Computed values

DFT (r2SCAN) predicts that GaO6RhZn3 (space group R3m, rhombohedral) (600 K) has a κ_L along a of 17 W/m-K, a lattice thermal conductivity along [010] of 17 W/m-K and a κ_L along c of 5.8 W/m-K.

r2SCAN with spin–orbit coupling predicts that holes in Ba2SrTi3O9 (space group Cmm2) has a thermopower at 600 K for a doping level of 1e+18 cm⁻³ of 721 μV K⁻¹, a thermopower at 600 K for a doping level of 1e+19 cm⁻³ of 523 μV K⁻¹, a thermopower at 600 K for a doping level of 1e+20 cm⁻³ of 326 μV K⁻¹ and a thermopower at 600 K for a doping level of 1e+21 cm⁻³ of 143 μV K⁻¹.

DFT (r2SCAN) gives LiSi2N3 (space group Cmc21) a static dielectric constant ε_0 of 8.

r2SCAN+rVV10 predicts that Rb2TeI6 (space group Fm-3m) (remark: has imaginary modes; without LO-TO splitting) has a highest Γ-point phonon frequency of 164 cm⁻¹.